Calculated properties

We ran PET-MAD-S 1.6 (machine-learned potential) on MoW4TaN6 in P3m1 and found that its enthalpy of formation is -0.3 eV/atom.
We ran r2SCAN meta-GGA on Bi2AuCuAg4Te8 in I-4m2 and found that its enthalpy of formation is 0.0 eV/atom.
We ran DFT (PBEsol) on InCoY3S7 in P6_3 and found that its enthalpy of formation is -1.5 eV/atom.
We ran DFT (PBEsol) on MnPtPd2 in P4/mmm and found that its enthalpy of formation is -0.2 eV/atom.
When Pt4Cs2SeS5 in Cm is calculated with PET-OMat-S (machine-learned potential), the enthalpy of formation is -0.7 eV/atom.
When SnSc5ZrAl in Amm2 is calculated with HSE06 hybrid DFT, the enthalpy of formation is -0.4 eV/atom.
When Ti2K2O5 in C2/m is calculated with SCAN+rVV10, the enthalpy of formation is -3.0 eV/atom.
We ran DFT (PBEsol) on TiW6Ta in P4/mmm and found that its enthalpy of formation is -0.1 eV/atom.